crystal  system  functional  effective coordination number of Lu  mean bond length of Lu [Å]  effective coordination number of Hf  mean bond length of Hf [Å]  effective coordination number of O  mean bond length of O [Å]
lutetium-doped HfO2 in the polar Pca2_1 phase, Lu on 6.25% of cation sites with compensating V_O on 1.56% of O sites  0% biaxial strain relative to the polar phase's (111) plane, lowest-energy orientation for this phase, one Hf30Lu2O63 SQS cell  r2SCAN+rVV10  6.3  2.215  6.7  2.129  3.4  2.132